Calculated properties

Calculations on monolayer NbOBr2 (NbOI2 type) (at +4% strain along the metal-oxygen chain axis with the other axis held, relaxed from a polar start) with r2SCAN+rVV10 (remark: this method missed its lab check) yield a polar displacement of the metals along the metal-oxygen chain axis of 0.235 Å.